DFT results

niobium phosphide in P-6m2, under biaxial strain of -2.25% in the (10-10) plane
functional: PET-OMAD-S (machine-learned potential)
softest optical mode frequency at q = 0 (negative if unstable): 379.1 cm-1

TaVO5 in Pnma, -1.2% biaxial strain in the (001) plane
functional: r²SCAN
longest V–X distance (X = first-shell neighbor): 1.719 Å
out-of-plane strain ε_⊥ for the (001) orientation: 1.438 %